Calculated properties

According to PBEsol, In_Cd (next to 1 S and 3 Se) in Cd4SSe2Te (space group P3m1) (substitution level 1/16) has a calculated gap between filled and empty levels of 0.000 eV.
At the HSE06@PBE level, a (11-20) slab of BaS (space group P63/mmc) (10.9 Å thick) shows a calculated band gap of 2.79 eV. In the lab, bulk BaS (Fm-3m) shows a band gap of 3.78 eV.
According to vdW-DF-cx, a (1 1 0) slab of GeSiO4 (space group C2221) (10.2 Å thick) (remark: doubtful: a label or description may not fit the structure that was computed) has an ionization potential of 8.46 eV.
At the PBE level, Mg_Ti in Ti3ScN4 (space group Pm-3m) (substitution level 1/12) shows a substitution energy of 1.44 eV.
At the PBE0@PBE level, Sn3S4Se2 (space group C2/m) shows a calculated smallest direct gap of 2.444 eV.
At the r²SCAN level, the (010) surface of Al3InP2Sb2 (space group Cm) (4.2 Å film) shows an electron affinity of 3.63 eV.
At the HSE06 level, AgHF2 (space group R-3m) shows a calculated band gap of 3.71 eV.
According to r²SCAN, Co substituting for Cd in Pd5CdSe (space group P4/mmm) (1 in 4) (remark: doubtful: it includes the strain energy of another functional's geometry) has a substitution energy of 1.72 eV.
At the PW91 level, the (010) surface of Cd2ZnS2Se (space group Imm2) (6.2 Å film) (remark: doubtful: it includes the strain energy of another functional's geometry) shows a surface energy of 0.46 J/m².
According to r²SCAN, an ultrathin sheet of PtZrP2F2 (space group Pm) (2-layer slab) (remark: doubtful) has a work function of 4.82 eV.
At the PET-MAD-S 1.6 (machine-learned potential) level, Cd_i⁰ in Hg3CdSe4 (space group P-42m) (referenced to the elemental phases, 32 atoms per supercell, biaxial ε∥ = -0.5% in (001)) shows a formation energy of 0.63 eV.
At the PBE level, H_i⁰ in NbTaLi2O6 (space group R3) (supercell size: 40 atoms, reference: pure elements) shows a formation energy of 1.45 eV.
At the PBEsol level, Zn_Al in AlScYN3 (space group P3m1) (substitution level 1/4) shows a lattice constant a of 3.206 Å, a lattice constant c of 7.669 Å, a mean distance from the doped site to its 6 nearest neighbours of 2.239 Å and a change in volume per atom of 1.187 %.
At the LDA level, HgMgS2 (space group R3m) shows a lattice constant a of 4.062 Å and a lattice constant c of 19.58 Å.
At the PBE level, ZrTi5N6 (space group P-3m1) shows a density of states within about 0.4 eV of the Fermi level of 0.409 states/eV per atom.
According to PBE, the (101) surface of FeGe2 (space group I4/mcm) (9.4 Å film) (remark: not the ground state) has a net magnetic moment of 0.49 μB per atom.
According to AM05, a (1 1 0) slab of FeV (space group Pm-3m) (8.0 Å thick) has a surface energy of 2.80 J/m².
At the vdW-DF-cx level, Sn_Sb (site 2 of 2) in a sheet of GeSb2Se4 (substitution level 1/8) shows a calculated widest gap near the Fermi level of 0.373 eV and a calculated gap between filled and empty levels of 0.000 eV.
At the PBE level, Ta2ScYO8 (space group P2) (remark: doubtful) shows a mean electron effective mass of 2.06 electron masses.
At the HSE06 level, a (11-20) slab of ZnMg2O3 (space group P-3m1) (4.5 Å thick) shows an ionization potential of 5.08 eV.
At the PBEsol level, an ultrathin sheet of SbVTe2Se2 shows a calculated band gap of 0.00 eV.
According to PBEsol, N_O in O'3-NiNaO2 (space group C2/m) (25% N-doped) has a lattice constant a of 5.051 Å, a lattice constant b of 2.902 Å, a lattice constant c of 5.505 Å, a mean distance from the doped site to its 2 nearest neighbours of 1.910 Å and a change in volume per atom of -1.773 %.
At the vdW-DF-C09 level, a (1 1 0) slab of ZnMgO2 (space group P4/mmm) (10.7 Å thick) shows an ionization potential of 4.58 eV.
According to r2SCAN+rVV10, a sheet of TiPtSe2Te2 (space group Pm) (2 layers) (remark: doubtful) has a work function of 5.17 eV.
According to PBE, a (11-20) slab of Al2AsP (space group P3m1) (3.9 Å thick) (remark: doubtful: it includes the strain energy of another functional's geometry) has a surface energy of 0.63 J/m².
According to PBEsol, a (0001) slab of α-Ga2O3 (9.0 Å thick) has an ionization potential of 6.95 eV.
According to r²SCAN, a (1 1 0) slab of B2 TiRu (17.2 Å thick) has a work function of 4.51 eV.
At the rVV10 level, Al2B2P3N (space group P-6m2) shows a density of 2.004 g/cm³, a mean distance to the nearest neighbour of 1.986 Å, a lattice constant a of 3.439 Å, a lattice constant c of 14.77 Å, a mean distance from N to its 3 nearest neighbours of 1.986 Å and a mean distance from P to its 3 nearest neighbours of 1.986 Å.
At the PBEsol level, GaInAl3P3As2 (space group Pm) shows a density of 3.789 g/cm³, a mean distance to the nearest neighbour of 2.409 Å, a lattice constant a of 6.879 Å, a lattice constant b of 3.987 Å, a lattice constant c of 16.40 Å and a β of the conventional cell of 97.93 °.
At the PBEsol level, Ni2RbCsCl6 (space group P-6m2) shows a net magnetic moment of 0.40 μB per atom.
According to optB88-vdW, an ultrathin sheet of PtHfSe2Te2 (space group Pm) (1 ML) (remark: doubtful: it includes the strain energy of another functional's geometry) has a formation energy of -0.57 eV per atom.
According to r²SCAN, a sheet of WZrS3Se has a calculated band gap of 0.00 eV.